## Sn2HgZnO6 (#146), in the ZnHgPb2O6 lattice
r2SCAN results
lowest zone-center optical phonon frequency (negative if imaginary): 50.40 1/cm